When Ir2As2TeSe (P21) is calculated with DFT-HSE06, the calculated band gap is 1.70 eV.
We ran evGW0@r2SCAN on K1 O1 Rb5 S1 Te1 (P4mm) and found that its calculated band gap is 2.02 eV.